DFT results

formula; system; theory; B-H internuclear distance for the bond formed in going from reactants to products [angstrom]; B–H Mayer BO (bond made in the reaction)
the product complex of the gas-phase ligand exchange SiH3N(CH3)2 + BBr3 → SiH2BrN(CH3)2 + BHBr2; singlet; ωB97X-D3(BJ); 1.20; 0.98